harmonic transition-state theory on optB88-vdW//rev-vdW-DF2 run on dissociation of adsorbed SiO into adsorbed O and Si on Al/Ni-terminated NiAl(110) (remark: the same calculation in rev-vdW-DF2 missed its lab check on barriers) finished: log10 of the forward rate constant in s⁻¹ (200 °C) = 7.3, log10 of the forward rate constant in s⁻¹ (300 °C) = 8.2, log10 of the forward rate constant in s⁻¹ (400 °C) = 8.9, log10 of the backward rate constant in s⁻¹ (300 °C, per site at unit coverages) = 9.9, log10 of the reaction probability per collision from the gas (300 °C) = 0.0
harmonic transition-state theory on optB88-vdW//rev-vdW-DF2 run on reaction AlH(acac)* → Al(acac)* + H* on Al/Rh-terminated RhAl(110), acac: acetylacetonate (remark: the same calculation in rev-vdW-DF2 missed its lab check on barriers; an earlier saddle may be higher) finished: log10 of the forward rate constant in s⁻¹ (200 °C) = 13.0, log10 of the forward rate constant in s⁻¹ (300 °C) = 13.1, log10 of the forward rate constant in s⁻¹ (400 °C) = 13.1, log10 of the backward rate constant in s⁻¹ (300 °C, per site at unit coverages) = 12.7